Formula, Symmetry, Theory, Result
ordered Ni₂Ge₀.₅Sn₀.₅, No. 187, SevenNet-l3i5 (machine-learned potential), volume 12.9 Å³ per atom
Sn₃Ge₅Si₄, No. 156, GGA-PBEsol, formation energy 0.11 eV per atom